HSE06 predicts that interstitial O atom in the vicinity of the a-HfO2/a-SiO2 interface (1.0 Å into amorphous HfO2 from interface 2, bonded to 2 Hf + 1 O at charge +2 and to 2 Hf + 1 Si at charge -2) (remark: one site in one model; a metastable level; the defect moves or rebonds away from this site; not converged with the cell's size; this method missed its lab check; includes rebonding) has a charge transition level above the a-HfO2 VBM for -1 → -2, at the fixed geometry of the initial charge state of 4.03 eV, an ionic relaxation energy in charge state -2 after a vertical transition from charge state -1 of 2.14 eV, a charge transition level above the a-HfO2 VBM for -2 → -1, at the fixed geometry of the initial charge state of 0.22 eV, an ionic relaxation energy in charge state -1 after a vertical transition from charge state -2 of 1.67 eV and a mass-weighted displacement ΔQ between charge states -1 and -2 of 18.7 amu^½ Å.